Within hybrid DFT (HSE06), Zr on Ga's site next to a vacancy of Ga in β-Ga2O3 (C2/m) (on the Ga site with 4 O neighbours at a mean 1.84 Å and the Ga site with 4 O neighbours at a mean 1.84 Å, net spin 2 μB at charge +2 and 1 μB at charge +1) (remark: the same atoms are lower as another defect; one charge is never the lowest (negative U); the pair isn't bound at some charges; the carrier changes its orbital on the way; one vibration describes it poorly; from an extrapolated curve; such barriers missed their lab check, and real ones can be far lower) is found to have a classical barrier for electron capture at charge state +2 (configuration-coordinate diagram) of 0.04 eV.